Computed values

Y5N4 (P-3m1, no. 164) by DFT (LDA) => E_form -1.8 eV atom⁻¹
MgZn3O4 (Cm, no. 8) by DFT-HSE06 => atomic volume 12 Å3/atom
HfWO4 (I41/amd, no. 141) by r²SCAN+U => net spin moment 0.3 μB per atom
La3Al2 (Imm2, no. 44), spin-orbit: if heavy by DFT-r2SCAN => logarithmic moment ω_log of the Eliashberg spectral function at the r2SCAN level, after any spin-orbit correction 6.9 meV, r2SCAN London penetration depth λL in the clean limit, including any SOC correction 89 nm, ξ0 (clean limit, r2SCAN + any SOC correction) 309 nm, r2SCAN pairing gap variation over the Fermi surface, with spin-orbit correction if any 43 %, product λ⟨ω²⟩ of EPC constant and mean square phonon frequency in r2SCAN, with any SOC correction 93 meV²